Calculated properties

DFT-r2SCAN run on amorphous indium zinc oxide with an atomic In:Zn ratio of 1:5, O atom (bonded to 2 In and 2 Zn at 1.88 to 2.17 Å), no defects, quench #3 (remark: such values missed their lab check; a learned potential made the glass) finished: quadrupole coupling C_Q of ¹⁷O = -2.00 MHz, field-gradient asymmetry η = 0.54
rev-vdW-DF2 run on bare Mo(110) surface, band of the C-H stretch of CH3 bonded to C (the higher in wavenumber of 2 such; one mode per cell) at the reacting site before the step Et* → CH2=CH2* + H* (earlier: Et is adsorbed alone), 1.1 nm² per periodic cell (remark: not checked against measurements) finished: infrared intensity (per cell, field normal to the surface) = 7.2 km/mol
HISS run on single Cl-for-O substitution in a low-density model of amorphous InGaZnO4 at 4.75 g/cm³, average over sites (remark: a learned potential made the glass; not checked against measurements; some of its traps are shallow in r2SCAN, and may ionise in a larger cell) finished: transition level below conduction band (+1/-1) = 0.18 eV
optB88-vdW//rev-vdW-DF2 run on SiF adsorbed on Si-terminated ZrSi2(021) (axes c < a < b) (remark: the same calculation in rev-vdW-DF2 missed its lab check) finished: formation energy (against HF(g), SiH4(g) and H2(g)) = -1.85 eV